Computed values

Formula	Space group	Theory	Result
CNb2O	R-3m, no. 166	MACE-MPA-0 (machine-learned potential)	stiffness matrix element C44 27.72 GPa
Ga6In2Se7Te	P3m1, no. 156	MACE-MPA-0+D3(BJ) (machine-learned potential)	stiffness matrix element C44 11.68 GPa
HfN2W	P-6m2, no. 187	PET-OMAD-S (machine-learned potential)	stiffness matrix element C44 160.3 GPa; VRH Poisson's ratio 0.235
As2AuBa2Pt	P-6m2, no. 187	PBEsol	stiffness matrix element C44 28.62 GPa; VRH Poisson's ratio 0.292; longitudinal acoustic velocity (polycrystalline average) 3.586 km/s; isotropic aggregate VS 1.944 km/s; elastic Debye temperature θD 217.5 K